DFT results

We ran HSE06 on Bi₂Pb₂O₇ [Fd3̄m] and found that its ΔE_f is -1.0 eV/atom.
We ran MS0 on Lu₃PBi₂ [P3̄m1] (remark: doubtful: it includes the strain energy of another functional's geometry) and found that its ΔE_f is -1.0 eV/atom.
We ran r²SCAN on TaIr₇ [Fm3̄m] and found that its ΔE_f is -0.3 eV/atom.
When Bi₃SbSeTe₅ [R3m] is calculated with r2SCAN+D3(BJ), the ΔE_f is -0.3 eV/atom.
When WIr2Co [Cmcm] is calculated with r²SCAN, the ΔE_f is -0.2 eV/atom.
When In₃PAs₂ [P4/mmm] is calculated with MACE-MPA-0 (machine-learned potential), the ΔE_f is 0.2 eV/atom.
We ran SCAN on Mg₃HgTeSe₃ [Imm2] (remark: doubtful: it includes the strain energy of another functional's geometry) and found that its ΔE_f is -1.0 eV/atom.
We ran MS1 on Pb₄CGe₃ [P3m1] and found that its ΔE_f is 0.6 eV/atom.
When Zr₄RuAu [P4/mmm] is calculated with RPA@r2SCAN, the ΔE_f is -0.4 eV/atom.
When HfTi₂NiSi₄ [Pm] is calculated with LAK (remark: doubtful: it includes the strain energy of another functional's geometry), the ΔE_f is -0.5 eV/atom.
We ran PBEsol on Mn₆PtAl [Pm3̄] and found that its ΔE_f is -0.1 eV/atom.
When Bi₂LaGaO₆ [R3] is calculated with PBEsol, the ΔE_f is -1.9 eV/atom.
We ran MACE-MPA-0 (machine-learned potential) on K₂SrSb₂O₇ [I4/mmm] and found that its ΔE_f is -2.0 eV/atom.
When Co₂Cu₂In₂BiSb [P1] (P1 chemical order, 67% hetero-pairs) is calculated with r²SCAN, the ΔE_f is 0.2 eV/atom.
We ran BEEF-vdW on Ba₂AuO₂Br [R3̄m] and found that its ΔE_f is -2.2 eV/atom.
When W₂GePt₃ [Cm] is calculated with r²SCAN, the ΔE_f is -0.1 eV/atom.
When Cu₂Al₂GeO₆ [C2/m] is calculated with r²SCAN (remark: doubtful: it includes the strain energy of another functional's geometry), the ΔE_f is -2.1 eV/atom.
We ran PET-OMat-S (machine-learned potential) on CuSbSn [R3̄m] (remark: doubtful: it relaxed to a cell whose proportions differ from the given one's by over 8%) and found that its ΔE_f is 0.1 eV/atom.
When CoPS [Pca21] is calculated with RPA@r2SCAN, the ΔE_f is -0.6 eV/atom.
We ran WC on Ti2Cr2C3N [R-3m] (remark: doubtful: it includes the strain energy of another functional's geometry) and found that its ΔE_f is -0.8 eV/atom.
When Mo2ReSnS8 [Amm2] is calculated with HSE06+D3(BJ) (remark: doubtful: it includes the strain energy of another functional's geometry), the ΔE_f is -0.5 eV/atom.
We ran PBEsol on SmAg₂Zn [C2/c] and found that its ΔE_f is -0.2 eV/atom.
When Nb₃CAs [Cmcm] is calculated with N12, the ΔE_f is -0.7 eV/atom.
We ran OFR2 on HfTe [P-6m2] and found that its ΔE_f is -0.8 eV/atom.
When Ti2Mg3Al3 [Pmmm] is calculated with MACE-MPA-0 (machine-learned potential), the ΔE_f is -0.2 eV/atom.
We ran MS1 on MnNi₆In [P4/mmm] (remark: doubtful: it includes the strain energy of another functional's geometry) and found that its ΔE_f is -0.1 eV/atom.
We ran vdW-DF2 on Ti₂PSb [P6₃/mmc] and found that its ΔE_f is -0.7 eV/atom.
We ran r²SCAN on FeRh₆Pd [Pmm2] (remark: not the ground state; doubtful: it includes the strain energy of another functional's geometry) and found that its ΔE_f is 0.0 eV/atom.
We ran PBEsol on Sr2TiO3F2 [P4/nmm] and found that its ΔE_f is -3.5 eV/atom.
When RaSrCaFeS₆ [F4̄3m] is calculated with r2SCAN+rVV10, the ΔE_f is -1.4 eV/atom.
We ran r²SCAN on Pd8Ge2Bi [C2/m] and found that its ΔE_f is -0.4 eV/atom.
In the lab, PbTiO3 (P4mm) shows a formation enthalpy of -1195 kJ/mol, or -2.4765 eV/atom (298 K). We ran WC on pre-perovskite lead titanate (remark: doubtful: it includes the strain energy of another functional's geometry) and found that its ΔE_f is -2.4 eV/atom.